Task: estimate the r2SCAN result for N solute at the Σ5(210)[001] STGB in fcc Cu (most stable site, one solute atom per 0.86 nm²).
Answer: shortest N-Cu distance from the solute 1.94 Å, Bader charge of the N solute -1.24 e and Voronoi volume of the N solute 7.9 Å³